Computed values

A Ga atom (bonded to 5 O; to 4 O without the defect; 2.44 Å from the defect) at interstitial H (charge -1; as a hydroxyl; nearest metals Zn at 2.4 Å, Ga at 2.4 Å, Zn at 2.7 Å, In at 3.1 Å and In at 3.3 Å) in amorphous InGaZnO4 was studied in r2SCAN (remark: not checked against measurements; a learned potential made the glass; metals trap two of the electrons, and in HSE06 such forms are almost never as stable as charge +1; includes a lasting rearrangement of the glass; without the cell's charged background, about 0.2 eV higher per unit of positive charge; with the core hole its sign may differ), where its Ga 1s binding energy shift in the initial-state approximation, relative to the Ga mean in the pristine film equals 0.08 eV and its Ga 1s binding energy shift in the initial-state approximation, relative to the same atom without the defect equals 0.01 eV.